First-principles data

Task: estimate the r2SCAN meta-GGA result for Zn2AsPO7 in Cm.
Answer: quadrupole coupling size (As) 119 MHz, highest NQR line (As) 60.0 MHz, field gradient Vzz (P) 5.85 ×10²¹ V/m² and field gradient's asymmetry (P) 0.26

Task: estimate the r²SCAN+rVV10 result for GaSCl in Pmn21.
Answer: quadrupole coupling size (S) 15.4 MHz, highest NQR line (S) 7.72 MHz, field gradient Vzz (Cl) 20.1 ×10²¹ V/m², field gradient's asymmetry (Cl) 0.02, quadrupole coupling size (Cl) 39.7 MHz and highest NQR line (Cl) 19.8 MHz